PBEsol+DMFT gives Co₂Cu₂Se₈SnTi (C2/m, monoclinic) a maximum long-time d-shell magnetic moment in the paramagnetic phase of 0.186 Bohr magnetons, a largest unscreened (instantaneous) d-shell local moment of 1.456 Bohr magnetons and a quasiparticle mass renormalization of 1.246.
PBEsol+DMFT predicts that zirconium incorporated on the aluminum sublattice (Zr(Al)) (site 2 of 2) in D022 Al₃V (16.7% Zr doping) has a maximum long-time d-shell magnetic moment in the paramagnetic phase of 0.389 Bohr magnetons and a largest unscreened (instantaneous) d-shell local moment of 1.951 Bohr magnetons.
PBEsol+DMFT predicts that B₂Co₃Mn (Fmm2, orthorhombic) has a maximum long-time d-shell magnetic moment in the paramagnetic phase of 2.284 Bohr magnetons and a largest unscreened (instantaneous) d-shell local moment of 2.818 Bohr magnetons.
PBEsol+DMFT gives V3NiO8 (C2) a maximum long-time d-shell magnetic moment in the paramagnetic phase of 1.866 Bohr magnetons and a largest unscreened (instantaneous) d-shell local moment of 1.930 Bohr magnetons.
PBEsol+DMFT predicts that the (001) surface of FePt₂ (I4/mmm, tetragonal) (11.3 Å thick film) has a maximum long-time d-shell magnetic moment in the paramagnetic phase of 2.691 Bohr magnetons and a largest unscreened (instantaneous) d-shell local moment of 2.894 Bohr magnetons.
PBEsol+DMFT predicts that P₂Si₂TaV (P4mm, tetragonal) has a maximum long-time d-shell magnetic moment in the paramagnetic phase of 0.108 Bohr magnetons, a largest unscreened (instantaneous) d-shell local moment of 1.785 Bohr magnetons and a quasiparticle mass renormalization of 1.099.
PBEsol+DMFT predicts that delafossite PdCoO2 (R-3m) has a maximum long-time d-shell magnetic moment in the paramagnetic phase of 0.094 Bohr magnetons and a largest unscreened (instantaneous) d-shell local moment of 1.032 Bohr magnetons.
PBEsol+DMFT predicts that a neutral sulfur vacancy (Vac(S)) (site 1 of 4) in S₄Se₄VW₃ (P3m1, trigonal) (simulation box of 36 atoms) has a maximum long-time d-shell magnetic moment in the paramagnetic phase of 0.530 Bohr magnetons and a largest unscreened (instantaneous) d-shell local moment of 1.845 Bohr magnetons.
PBEsol+DMFT gives AgCd₄Li₄Ti (P4/m, tetragonal) a maximum long-time d-shell magnetic moment in the paramagnetic phase of 1.406 Bohr magnetons, a largest unscreened (instantaneous) d-shell local moment of 2.191 Bohr magnetons and a quasiparticle mass renormalization of 1.882.
PBEsol+DMFT gives NiSn₂ (I4/mcm, tetragonal) a maximum long-time d-shell magnetic moment in the paramagnetic phase of 0.039 Bohr magnetons, a largest unscreened (instantaneous) d-shell local moment of 0.949 Bohr magnetons and a quasiparticle mass renormalization of 1.152.
PBEsol+DMFT gives CoF₆In (R3̄, rhombohedral) a maximum long-time d-shell magnetic moment in the paramagnetic phase of 3.815 Bohr magnetons and a largest unscreened (instantaneous) d-shell local moment of 3.837 Bohr magnetons.
PBEsol+DMFT predicts that cobalt incorporated on the nickel sublattice (Co(Ni)) in F₆NiPd (R3̄, rhombohedral) (1 in every 4 substituted) has a maximum long-time d-shell magnetic moment in the paramagnetic phase of 2.854 Bohr magnetons and a largest unscreened (instantaneous) d-shell local moment of 2.882 Bohr magnetons.
PBEsol+DMFT predicts that the (100) surface of BaNiGa3 (I4mm) (4.4 Å film) has a maximum long-time d-shell magnetic moment in the paramagnetic phase of 0.086 Bohr magnetons, a largest unscreened (instantaneous) d-shell local moment of 0.968 Bohr magnetons and a quasiparticle mass renormalization of 1.090.
PBEsol+DMFT gives double perovskite La₂LiMoO₆ a maximum long-time d-shell magnetic moment in the paramagnetic phase of 0.814 Bohr magnetons and a largest unscreened (instantaneous) d-shell local moment of 1.623 Bohr magnetons.
PBEsol+DMFT gives a two-dimensional crystal of CCuN₂ (Cmcm, orthorhombic) (2-layer) a maximum long-time d-shell magnetic moment in the paramagnetic phase of 0.046 Bohr magnetons, a largest unscreened (instantaneous) d-shell local moment of 0.575 Bohr magnetons and a quasiparticle mass renormalization of 1.065.
PBEsol+DMFT predicts that CoRh₇ (Fm3̄m, cubic) (remark: not the ground state) has a maximum long-time d-shell magnetic moment in the paramagnetic phase of 1.086 Bohr magnetons and a largest unscreened (instantaneous) d-shell local moment of 1.751 Bohr magnetons.